{"formula": "amorphous Ga-Zn oxide (Ga:Zn = 1:1)", "case": "O atom (neighbours Zn at 1.91 Å (which has 2 O), Zn at 2.00 Å (4 O), Zn at 2.03 Å (5 O), Zn at 2.05 Å (4 O); 3.24 Å from the defect) at an O vacancy holding one H (charge 0; as H on metal; the missing O was bonded to 2 Ga and 2 Zn; nearest metals Zn at 1.9 Å, Ga at 2.1 Å, Ga at 2.1 Å, Zn at 2.3 Å and Zn at 3.2 Å)", "xc": "LAK on r²SCAN geometries", "remark": "a learned potential made the glass; this form is never the stable one in HSE06", "l = 0 component of the spin population in the atom's PAW augmentation sphere [electrons]": 0.004, "p component of the local spin magnetization in the PAW sphere [electrons]": 0.064}
{"formula": "amorphous InGaZnO4 of low density (5.53 g/cm³)", "case": "Zn atom (neighbours O at 1.98, 2.03, 2.05 and 2.09 Å; H at 1.78 Å; nearest metal Zn at 2.85 Å; 1.78 Å from the defect) at interstitial H (charge 0; as H on metal; nearest metals Zn at 1.8 Å, In at 2.2 Å, In at 3.0 Å, Zn at 3.1 Å and Zn at 3.3 Å)", "xc": "LAK on r²SCAN geometries", "remark": "a learned potential made the glass; the structure isn't a minimum in HSE06; this form is never the stable one in HSE06", "l = 0 component of the spin population in the atom's PAW augmentation sphere [electrons]": -0.010, "p component of the local spin magnetization in the PAW sphere [electrons]": -0.003, "local d spin magnetization in the PAW sphere [electrons]": 0.054}
{"formula": "amorphous 2:1:3 indium-gallium-zinc oxide", "case": "In atom (neighbours O at 2.06, 2.07, 2.08, 2.18 and 2.28 Å; nearest metal Ga at 3.27 Å; 4.31 Å from the defect) at an O vacancy (charge +1; the missing O was bonded to 2 In and 2 Zn; nearest metals Zn at 2.0 Å, In at 2.1 Å, In at 2.4 Å, Zn at 2.8 Å and In at 3.4 Å)", "xc": "DFT (r2SCAN)", "remark": "a learned potential made the glass; it may ionize in a larger cell; this form is never the stable one in HSE06", "l = 0 component of the spin population in the atom's PAW augmentation sphere [electrons]": 0.004, "p component of the local spin magnetization in the PAW sphere [electrons]": 0.000, "local d spin magnetization in the PAW sphere [electrons]": 0.000}
{"formula": "amorphous In-Ga oxide (In:Ga = 1:5)", "case": "Ga atom (neighbours O at 1.83, 1.85, 1.86 and 1.93 Å; nearest metal In at 3.00 Å; 4.41 Å from the defect) at an O vacancy holding two H (charge +1; as H2; the missing O was bonded to 3 Ga; nearest metals Ga at 2.2 Å, Ga at 2.2 Å, Ga at 2.5 Å, In at 3.5 Å and Ga at 3.7 Å)", "xc": "DFT (r2SCAN)", "remark": "a learned potential made the glass; it may ionize in a larger cell; this form is never the stable one in HSE06", "l = 0 component of the spin population in the atom's PAW augmentation sphere [electrons]": 0.009, "p component of the local spin magnetization in the PAW sphere [electrons]": 0.005, "local d spin magnetization in the PAW sphere [electrons]": 0.001}
{"formula": "amorphous 1:1:4 indium-gallium-zinc oxide", "case": "O atom (neighbours Zn at 2.01 Å (which has 4 O), Zn at 2.03 Å (4 O), Zn at 2.03 Å (4 O), Zn at 2.04 Å (4 O); 1.97 Å from the defect) at an O vacancy (charge +1; the missing O was bonded to 4 Zn; nearest metals Zn at 1.8 Å, Zn at 1.9 Å, Zn at 2.0 Å, Zn at 3.0 Å and Zn at 3.3 Å)", "xc": "LAK on r²SCAN geometries", "remark": "a learned potential made the glass; it may ionize in a larger cell; this form is never the stable one in HSE06", "l = 0 component of the spin population in the atom's PAW augmentation sphere [electrons]": 0.006, "p component of the local spin magnetization in the PAW sphere [electrons]": 0.027}
{"formula": "amorphous 1:2:1 indium-gallium-zinc oxide", "case": "Zn atom (neighbours O at 1.96, 1.98, 2.01 and 2.07 Å; nearest metal In at 2.89 Å; 4.21 Å from the defect) at an O vacancy (charge +1; the missing O was bonded to 3 Ga; nearest metals Ga at 1.8 Å, Ga at 1.9 Å, Ga at 2.1 Å, Zn at 2.7 Å and Ga at 3.6 Å)", "xc": "DFT (r2SCAN)", "remark": "a learned potential made the glass; this form is never the stable one in HSE06", "l = 0 component of the spin population in the atom's PAW augmentation sphere [electrons]": 0.003, "p component of the local spin magnetization in the PAW sphere [electrons]": 0.003, "local d spin magnetization in the PAW sphere [electrons]": 0.002}
{"formula": "amorphous In-Ga-Zn oxide (In:Ga:Zn = 1:3:6)", "case": "Zn atom (neighbours O at 1.93, 1.95, 2.01 and 2.07 Å; nearest metal Zn at 3.09 Å; 4.46 Å from the defect) at an O vacancy (charge +1; the missing O was bonded to 1 In, 1 Ga and 2 Zn; nearest metals Ga at 1.8 Å, In at 2.0 Å, Zn at 2.1 Å, Zn at 2.1 Å and Zn at 3.5 Å)", "xc": "DFT (r2SCAN)", "remark": "a learned potential made the glass; this form is never the stable one in HSE06", "l = 0 component of the spin population in the atom's PAW augmentation sphere [electrons]": 0.003, "p component of the local spin magnetization in the PAW sphere [electrons]": 0.004, "local d spin magnetization in the PAW sphere [electrons]": 0.002}
{"formula": "amorphous 1:3:2 indium-gallium-zinc oxide", "case": "H atom (neighbours Zn at 1.60 Å (which has 4 O); nearest O at 2.52 and 2.56 Å) with the most spin in its sphere at interstitial H (charge 0; as H on metal; nearest metals Zn at 1.6 Å, Ga at 2.5 Å, Zn at 2.8 Å, Ga at 3.0 Å and In at 3.2 Å)", "xc": "HSE06 on r²SCAN geometries", "remark": "a learned potential made the glass; the structure isn't a minimum in HSE06; this form is never the stable one in HSE06", "l = 0 component of the spin population in the atom's PAW augmentation sphere [electrons]": 0.242}
{"formula": "amorphous In-Ga-Zn oxide (In:Ga:Zn = 2:1:2)", "case": "In atom (neighbours O at 2.04, 2.14, 2.14, 2.27 and 2.29 Å; nearest metal In at 3.28 Å; 2.6 Å from the defect) at an O vacancy (charge +1; the missing O was bonded to 2 In, 1 Ga and 1 Zn; nearest metals Zn at 1.9 Å, In at 2.2 Å, Ga at 2.4 Å, In at 2.6 Å and Zn at 3.1 Å)", "xc": "DFT (r2SCAN)", "remark": "a learned potential made the glass; it may ionize in a larger cell; this form is never the stable one in HSE06", "l = 0 component of the spin population in the atom's PAW augmentation sphere [electrons]": 0.008, "p component of the local spin magnetization in the PAW sphere [electrons]": 0.003, "local d spin magnetization in the PAW sphere [electrons]": 0.001}
{"formula": "amorphous 3:1:1 indium-gallium-zinc oxide", "case": "In atom (neighbours O at 2.04, 2.11, 2.15, 2.17, 2.24 and 2.25 Å; nearest metal Zn at 2.91 Å; 3.69 Å from the defect) at interstitial H (charge 0; as H on metal; nearest metals Zn at 1.7 Å, In at 1.9 Å, In at 3.4 Å, In at 3.5 Å and Zn at 3.6 Å)", "xc": "HSE06 on r²SCAN geometries", "remark": "a learned potential made the glass; the structure isn't a minimum in HSE06; this form is never the stable one in HSE06", "l = 0 component of the spin population in the atom's PAW augmentation sphere [electrons]": -0.002, "p component of the local spin magnetization in the PAW sphere [electrons]": -0.003, "local d spin magnetization in the PAW sphere [electrons]": 0.001}
{"formula": "amorphous 1:4:1 indium-gallium-zinc oxide", "case": "In atom (neighbours O at 2.10, 2.13, 2.14, 2.15 and 2.18 Å; nearest metal Ga at 2.98 Å; 7.6 Å from the defect) at an O vacancy holding one H (charge 0; as H on metal; the missing O was bonded to 1 In, 1 Ga and 2 Zn; nearest metals Zn at 1.7 Å, Zn at 1.9 Å, Ga at 2.2 Å, In at 2.4 Å and Ga at 3.5 Å)", "xc": "DFT (r2SCAN)", "remark": "a learned potential made the glass; this form is never the stable one in HSE06", "l = 0 component of the spin population in the atom's PAW augmentation sphere [electrons]": 0.003, "p component of the local spin magnetization in the PAW sphere [electrons]": 0.001, "local d spin magnetization in the PAW sphere [electrons]": 0.001}
{"formula": "amorphous In-Ga-Zn oxide (In:Ga:Zn = 10:1:1)", "case": "In atom (neighbours O at 2.02, 2.06, 2.07 and 2.08 Å; nearest metal In at 3.14 Å; 3.05 Å from the defect) at an O vacancy holding one H (charge 0; as H on metal; the missing O was bonded to 3 In; nearest metals In at 2.1 Å, In at 2.1 Å, In at 3.1 Å, In at 3.7 Å and Ga at 3.7 Å)", "xc": "HSE06 on r²SCAN geometries", "remark": "a learned potential made the glass; it may ionize in a larger cell; this form is never the stable one in HSE06", "l = 0 component of the spin population in the atom's PAW augmentation sphere [electrons]": 0.014, "p component of the local spin magnetization in the PAW sphere [electrons]": 0.008, "local d spin magnetization in the PAW sphere [electrons]": 0.001}
{"formula": "In-Ga-O in the amorphous phase (In:Ga at. ratio 1:2)", "case": "Ga atom (neighbours O at 1.84, 1.93, 1.93 and 1.95 Å; nearest metal Ga at 3.03 Å; 1.9 Å from the defect) at an O vacancy (charge +1; the missing O was bonded to 1 In and 2 Ga; nearest metals In at 1.9 Å, Ga at 1.9 Å, Ga at 2.3 Å, Ga at 3.1 Å and Ga at 3.7 Å)", "xc": "HSE06 on r²SCAN geometries", "remark": "a learned potential made the glass; this form is never the stable one in HSE06", "l = 0 component of the spin population in the atom's PAW augmentation sphere [electrons]": 0.045, "p component of the local spin magnetization in the PAW sphere [electrons]": 0.048, "local d spin magnetization in the PAW sphere [electrons]": 0.012}
{"formula": "amorphous 3:2:1 indium-gallium-zinc oxide", "case": "O atom (neighbours Zn at 1.93 Å (which has 4 O), Zn at 2.00 Å (4 O), In at 2.15 Å (6 O), In at 2.37 Å (6 O); H at 2.27 Å; 2.28 Å from the defect) at interstitial H (charge 0; as H on metal; nearest metals Zn at 1.7 Å, Ga at 2.5 Å, In at 2.8 Å, Ga at 2.9 Å and In at 2.9 Å)", "xc": "HSE06 on r²SCAN geometries", "remark": "a learned potential made the glass; this form is never the stable one in HSE06", "l = 0 component of the spin population in the atom's PAW augmentation sphere [electrons]": 0.008, "p component of the local spin magnetization in the PAW sphere [electrons]": 0.215}
{"formula": "Ga2O3 (amorphous)", "case": "Ga atom (neighbours O at 1.84, 1.85, 1.89 and 1.99 Å; nearest metal Ga at 2.69 Å; 2.05 Å from the defect) at an O vacancy holding one H (charge 0; as H on metal; the missing O was bonded to 3 Ga; nearest metals Ga at 1.8 Å, Ga at 2.0 Å, Ga at 2.1 Å, Ga at 3.2 Å and Ga at 3.4 Å)", "xc": "LAK on r²SCAN geometries", "remark": "a learned potential made the glass; this form is never the stable one in HSE06", "l = 0 component of the spin population in the atom's PAW augmentation sphere [electrons]": 0.024, "p component of the local spin magnetization in the PAW sphere [electrons]": 0.029, "local d spin magnetization in the PAW sphere [electrons]": 0.017}
{"formula": "amorphous 1:1:2 indium-gallium-zinc oxide", "case": "In atom (neighbours O at 2.06, 2.07, 2.08, 2.17 and 2.23 Å; nearest metal Ga at 3.05 Å; 2.83 Å from the defect) at an O vacancy holding two H (charge +1; as two H on metals; the missing O was bonded to 1 In and 3 Zn; nearest metals Zn at 1.8 Å, Zn at 2.1 Å, In at 2.1 Å, Zn at 2.6 Å and Zn at 3.5 Å)", "xc": "LAK on r²SCAN geometries", "remark": "a learned potential made the glass; this form is never the stable one in HSE06", "l = 0 component of the spin population in the atom's PAW augmentation sphere [electrons]": -0.002, "p component of the local spin magnetization in the PAW sphere [electrons]": -0.002, "local d spin magnetization in the PAW sphere [electrons]": 0.000}